Computed values

Within rev-vdW-DF2, SiH₄/Si-terminated CoSi₂(111) with an Co precoverage of 5.4 nm⁻² (1.12 nm² cell) (remark: an adsorbed state may be short-lived; it may split as it lands) is found to have a nearest surface Co distance from adsorbate Si of 2.34 Å, a shortest Si_ads–Si_surf distance of 2.89 Å, a nearest surface Co distance from adsorbate H of 1.54 Å and a r_max(Si–H), adsorbate-internal bonds of 1.85 Å. Within rev-vdW-DF2, SiH₂I on Co/Si-terminated CoSi(100) with 20.5 preadsorbed Co atoms/nm² (1.17 nm² cell) (remark: an adsorbed state may be short-lived) is found to have a nearest surface Co distance from adsorbate Si of 2.25 Å, a nearest surface Co distance from adsorbate H of 1.63 Å, a nearest surface Co distance from adsorbate I of 2.72 Å, a r_max(Si–H), adsorbate-internal bonds of 1.70 Å and a r(Si–I) within the adsorbate of 2.58 Å.